Simulation summary

* CaIr(BO3)2 in R-3: r2SCAN rms displacement along one axis at 298 K (Ca) 0.081 Å, rms displacement along one axis at 298 K (Ir) 0.058 Å, rms displacement along one axis at 298 K (B) 0.073 Å, rms displacement along one axis at 298 K (O) 0.084 Å
* magnesium cadmium selenide MgCd2Se3 in Imm2: r2SCAN+rVV10 rms displacement along one axis at 298 K (Mg) 0.135 Å, rms displacement along one axis at 298 K (Cd) 0.148 Å, rms displacement along one axis at 298 K (Se) 0.129 Å
* Cu2SnS3 in Cc: r2SCAN rms displacement along one axis at 298 K (Cu) 0.128 Å, rms displacement along one axis at 298 K (Sn) 0.096 Å, rms displacement along one axis at 298 K (S) 0.099 Å
* α-quartz beryllium fluoride: r2SCAN rms displacement along one axis at 298 K (Be) 0.103 Å, rms displacement along one axis at 298 K (F) 0.131 Å
* GaPSeS3 in P1: r2SCAN rms displacement along one axis at 298 K (Ga) 0.105 Å, rms displacement along one axis at 298 K (P) 0.095 Å, rms displacement along one axis at 298 K (Se) 0.116 Å, rms displacement along one axis at 298 K (S) 0.115 Å
* gadolinium chromate(V) in I4122: r2SCAN+U rms displacement along one axis at 298 K (Gd) 0.070 Å, rms displacement along one axis at 298 K (Cr) 0.068 Å, rms displacement along one axis at 298 K (O) 0.098 Å
* silver scandium chromium oxide AgScCr2O8 in I-4m2: r2SCAN rms displacement along one axis at 298 K (Ag) 0.099 Å, rms displacement along one axis at 298 K (Sc) 0.086 Å, rms displacement along one axis at 298 K (Cr) 0.083 Å, rms displacement along one axis at 298 K (O) 0.119 Å
* Gd2CF2 in P-3m1: r2SCAN rms displacement along one axis at 298 K (Gd) 0.066 Å, rms displacement along one axis at 298 K (C) 0.079 Å, rms displacement along one axis at 298 K (F) 0.089 Å
* CdZn4Te4Se in Imm2: r2SCAN+rVV10 rms displacement along one axis at 298 K (Cd) 0.136 Å, rms displacement along one axis at 298 K (Zn) 0.126 Å, rms displacement along one axis at 298 K (Te) 0.109 Å, rms displacement along one axis at 298 K (Se) 0.113 Å
* molybdenum oxytrifluoride in Cm: r2SCAN+U+rVV10 rms displacement along one axis at 298 K (Mo) 0.072 Å, rms displacement along one axis at 298 K (O) 0.094 Å, rms displacement along one axis at 298 K (F) 0.117 Å
* BaAg2GeS4 in I222: r2SCAN rms displacement along one axis at 298 K (Ag) 0.168 Å, rms displacement along one axis at 298 K (Ba) 0.116 Å, rms displacement along one axis at 298 K (Ge) 0.098 Å, rms displacement along one axis at 298 K (S) 0.113 Å
* strontium scandium ruthenium oxide SrScRuO6 in P312: r2SCAN rms displacement along one axis at 298 K (Sr) 0.103 Å, rms displacement along one axis at 298 K (Sc) 0.111 Å, rms displacement along one axis at 298 K (Ru) 0.086 Å, rms displacement along one axis at 298 K (O) 0.112 Å
* Zn2Sn2As3N in C2: r2SCAN rms displacement along one axis at 298 K (Zn) 0.103 Å, rms displacement along one axis at 298 K (Sn) 0.088 Å, rms displacement along one axis at 298 K (As) 0.089 Å, rms displacement along one axis at 298 K (N) 0.086 Å
* SrZrSi2O7 in C2: r2SCAN rms displacement along one axis at 298 K (Sr) 0.097 Å, rms displacement along one axis at 298 K (Zr) 0.061 Å, rms displacement along one axis at 298 K (Si) 0.062 Å, rms displacement along one axis at 298 K (O) 0.086 Å
* Nb3SeI3Br4 in P3m1: r2SCAN+rVV10 rms displacement along one axis at 298 K (Nb) 0.089 Å, rms displacement along one axis at 298 K (Se) 0.095 Å, rms displacement along one axis at 298 K (I) 0.106 Å, rms displacement along one axis at 298 K (Br) 0.111 Å
* nickel aluminum sulfide NiAlS2 in I212121: r2SCAN rms displacement along one axis at 298 K (Ni) 0.110 Å, rms displacement along one axis at 298 K (Al) 0.092 Å, rms displacement along one axis at 298 K (S) 0.090 Å
* ε-silver vanadium oxide: r2SCAN rms displacement along one axis at 298 K (Ag) 0.124 Å, rms displacement along one axis at 298 K (V) 0.079 Å, rms displacement along one axis at 298 K (O) 0.100 Å
* lead magnesium oxide PbMgO3 in R3c: r2SCAN rms displacement along one axis at 298 K (Pb) 0.061 Å, rms displacement along one axis at 298 K (Mg) 0.073 Å, rms displacement along one axis at 298 K (O) 0.076 Å